Calculated properties

Task: estimate the r2SCAN+rVV10 result for CuMnP2S6 in C2.
Answer: phonon band center 252 cm⁻¹, first-moment Debye temperature 483 K, largest frequency gap in the phonon band structure 98 cm⁻¹, zero-point vibrational energy (ZPVE) 46.8 meV per atom and specific heat cv at 298 K 0.575 kJ/(kg K)

Task: estimate the HSE06+SOC result for negative charge carriers (e⁻) in orthorhombic CaZrO3.
Answer: peak thermoelectric power factor per relaxation time at 300 K for a thermopower magnitude of 100 μV/K or more 6.3 ×10¹⁰ W/(m K² s)

Task: estimate the HSE06+SOC result for negative charge carriers (e⁻) in Bi2S3 in R-3c.
Answer: max. power factor/τ (T = 300 K) 14 ×10¹⁰ W/(m K² s), max. power factor/τ (T = 600 K) 33 ×10¹⁰ W/(m K² s) and max. power factor/τ (T = 900 K) 46 ×10¹⁰ W/(m K² s)

Task: estimate the r²SCAN result for Li2ZrTeO6 in R3 (remark: signs depend on the cell's orientation).
Answer: EO coefficient r33 4.64 pm/V, EO coefficient r13 -2.56 pm/V, EO coefficient r22 -0.86 pm/V, EO coefficient r11 -0.44 pm/V, EO coefficient r41 -0.36 pm/V and EO coefficient r51 0.08 pm/V